Computed values

As2AuIn (space group #10); r²SCAN; interband ε2 (0.5 eV) 49; interband ε2 (0.75 eV) 50; interband ε2 (1 eV) 42; interband ε2 (1.25 eV) 34; interband ε2 (1.5 eV) 27; interband ε2 (2 eV) 25